DFT results

Formula, Space group, Case, Theory, "Distance from the Ni atom to its nearest neighbour, P (charge +1) [Å]", "Distance from the Ni atom to its nearest neighbour, P (charge 0) [Å]"
InAlP2, "P-4m2, tetragonal", Ni_i, HSE06, 2.40, 2.27